Simulation summary

| compound | system | theory | pull-back force on Ru at 14.47 fs [eV/Å] | pull-back force on Ru at 26.91 fs [eV/Å] | pull-back force on Ru at 43.72 fs [eV/Å] | pull-back force on Ru at 63.71 fs [eV/Å] | pull-back force on Ru at 84.07 fs [eV/Å] | pull-back force on Ru at 114.57 fs [eV/Å] |
|---|---|---|---|---|---|---|---|---|
| bare Ru(10-10) | recoil ejection of Ru from the surface, kick along the outward normal to the Ru atom, which has 8 Ru-Ru bonds to the surface and is outermost, 0.92 nm² cell at 0 K, one trajectory after a recoil of 8.388 eV | r²SCAN molecular dynamics | 2.61 | 2.99 | 2.91 | 2.60 | 1.97 | 1.20 |